Simulation summary

Q: What does r²SCAN give for tetragonal Mg3FePd12 (P4/mmm)?
A: The average Bader volume of Mg is 5.4 Å³, the average Bader volume of Fe is 10.7 Å³ and the average Bader volume of Pd is 17.7 Å³.

Q: What does r2SCAN+rVV10 give for CsPb2InCl8 (P-1)?
A: The average Bader volume of Cs is 36.7 Å³, the average Bader volume of Pb is 24.7 Å³, the average Bader volume of In is 13.4 Å³ and the average Bader volume of Cl is 30.3 Å³.

Q: What does r2SCAN+rVV10 give for CsCe2S6 (Amm2)?
A: The average Bader volume of Cs is 37.0 Å³, the average Bader volume of Ce is 18.4 Å³ and the average Bader volume of S is 28.2 Å³.

Q: What does r²SCAN give for tetragonal Sc5Mg2Rh2Cu (P4/mbm)?
A: The average Bader volume of Sc is 13.7 Å³, the average Bader volume of Mg is 16.4 Å³, the average Bader volume of Rh is 36.1 Å³ and the average Bader volume of Cu is 30.1 Å³.

Task: estimate the r2SCAN+U result for orthorhombic NiInGaO4 (Imma).
Answer: average Bader volume of Ni 8.8 Å³, average Bader volume of In 10.8 Å³, average Bader volume of Ga 9.1 Å³ and average Bader volume of O 12.5 Å³

Task: estimate the r²SCAN result for PtIn6Ge2O9 (Fm-3m).
Answer: average Bader volume of Pt 27.3 Å³, average Bader volume of In 16.2 Å³, average Bader volume of Ge 7.7 Å³ and average Bader volume of O 13.1 Å³

Task: estimate the r2SCAN+rVV10 result for Na3ScSb2Te6 (C2/m).
Answer: average Bader volume of Na 10.2 Å³, average Bader volume of Sc 12.1 Å³, average Bader volume of Sb 24.5 Å³ and average Bader volume of Te 45.2 Å³

Q: What does r²SCAN give for cubic Nb6Ni16Si7 (Fm-3m)?
A: The average Bader volume of Nb is 14.1 Å³, the average Bader volume of Ni is 11.6 Å³ and the average Bader volume of Si is 11.1 Å³.